DD-PBE0 on HSE06 geometries run on β-Ga2O3 (C2/m), Be on Ga's site next to Ge on Ga's site, charge +1, spin 1/2, on the Ga site with 4 O at a mean 1.84 Å and the Ga site with 4 O at a mean 1.84 Å, about C1 symmetry, nucleus: Ga with 4 O at 1.84 to 1.87 Å, 3.35 Å from the atom with the most spin finished: e²qQ/h for ⁶⁹Ga = 22.1 MHz, spin density integrated over the atom's Voronoi cell = 0.000 electrons
r2SCAN on HSE06 geometries run on wurtzite GaN (P63mc, No. 186), platinum substituting for gallium, charge -1, spin 1, about C3v symmetry, nucleus: Ga with 4 N at 1.91 to 1.97 Å, 3.18 Å from the atom with the most spin, mean of 6 alike finished: e²qQ/h for ⁶⁹Ga = -12.1 MHz, spin density integrated over the atom's Voronoi cell = 0.008 electrons